Simulation summary

r²SCAN+rVV10 predicts that BaRh2Zn3 (Cmcm) has a shear modulus of 25 GPa and a Young's modulus E of 70 GPa. DFT-r2SCAN gives HfOsGe (P-62m) a shear modulus of 109 GPa and a Young's modulus E of 282 GPa. r²SCAN+rVV10 predicts that delafossite LaCuO2 has a shear modulus of 26 GPa and a Young's modulus E of 72 GPa. r²SCAN+U gives Sr16Cu7FeO28 (P1) a shear modulus of 59 GPa and a Young's modulus E of 149 GPa.